Crystal; Symmetry; Theory; Density of states within about 0.2 eV of the Fermi level [states/eV per atom]
Cu3Mg2CdP4; P-42m; LDA+SOC; 0.484